DFT results

| Crystal | Case | Theory | Remark | Activation free energy at 25 °C (largest rise from the reactants or any earlier minimum) [kJ mol⁻¹] | log10(k_Eyring/s⁻¹) per bond at 25 °C with 1 mol/L pre-associated etchant |
|---|---|---|---|---|---|
| aqueous Ge–Si oxidation reaction between H2SO5 and the GeH(SiH3)(OH)–SiH3 molecular cluster model of SiGe | 3 further explicit waters, etchant at 1 mol/L, its parts already together, one-step oxidation | ωB97M-V/SMD//B3LYP-D4 | this method missed its lab check; ωB97M-V's barriers for Ge and SiGe are far above those from measured etch rates | 80.7 | -1.3 |